Computed values

With r²SCAN, we obtain for an O atom (bonded to 2 Ga and 1 Zn; to 1 Ga and 3 Zn without the defect; 1.91 Å from the defect) at an O vacancy holding two H (charge +2; as one H on metal and a hydroxyl; the missing O was bonded to 2 Ga and 1 Zn; nearest metals Ga at 1.4 Å, Zn at 1.9 Å, Ga at 2.3 Å, Zn at 3.6 Å and Zn at 3.6 Å) in amorphous gallium-zinc oxide (1:5 Ga:Zn) (remark: such values missed their lab check; a learned potential made the glass; includes a lasting rearrangement of the glass) a quadrupole coupling C_Q of ¹⁷O of 4.49 MHz and a field-gradient asymmetry η of 0.63.
With LAK on r2SCAN geometries, we obtain for an O atom (bonded to 2 In and 2 Zn; 2.83 Å from the defect) at an O vacancy holding two H (charge +2; as one H on metal and a hydroxyl; the missing O was bonded to 3 In and 1 Ga; nearest metals Ga at 1.8 Å, In at 2.3 Å, In at 2.3 Å, In at 2.3 Å and In at 3.5 Å) in non-crystalline In–Ga–Zn oxide with [In]:[Ga]:[Zn] = 5:1:3 (remark: such values missed their lab check; a learned potential made the glass) a quadrupole coupling C_Q of ¹⁷O of 2.43 MHz.